First-principles data

According to r²SCAN+rVV10, InPSeS3 (P1) (at 300 K) has a percentage ratio of third-order to harmonic forces under classical thermal sampling of 16, a four-phonon scattering as a percentage of all scattering of heat-carrying phonons of 13 and a tunnelling contribution as a percentage of thermal conductivity of 1.
At the r²SCAN+SOC level, Ge3TeSe2 (P21/m) (remark: The undoped crystal's own electrons and holes change the coefficient by 10 μV/K or more up to 10¹⁸ per cm³ at 300 K, up to 10¹⁹ at 600 K and up to 10²⁰ at 900 K, and the second set's often at heavier doping and lower temperature too. Those values, of which some even have their sign reversed, hang on the gap, and on giving electrons and holes the same relaxation time. r2SCAN usually makes a gap too narrow. HSE06 gives these bands a gap of 0.42 eV) shows an undoped conductivity σ divided by scattering time τ at 300 K of 0.024 ×10¹⁸ per Ω m s, an undoped conductivity σ divided by scattering time τ at 600 K of 0.58 ×10¹⁸ per Ω m s and an undoped conductivity σ divided by scattering time τ at 900 K of 2.0 ×10¹⁸ per Ω m s.